Crystal	Symmetry	Functional	Result
BeCaKCl5	C2/c	r²SCAN+rVV10	d_NN(Be–Cl) 2.04 Å; d_NN(Ca–Cl) 2.59 Å; d_NN(K–Cl) 2.96 Å
Zr2NiN2	I4/mmm	r²SCAN	average partial charge on nickel by Bader partitioning -0.41 e; average partial charge on zirconium by Bader partitioning 1.98 e; average partial charge on nitrogen by Bader partitioning -1.78 e
AlRh3Sc4	P4/mmm	r²SCAN	bulk modulus B_0 127 GPa
Sc2Ra3S6	I4/mmm	r²SCAN+rVV10	number of 3d electrons per scandium atom in filled states 1.7; number of 3p electrons per sulfur atom in filled states 5.1; occupied S 3p band center relative to the valence band maximum -2.03 eV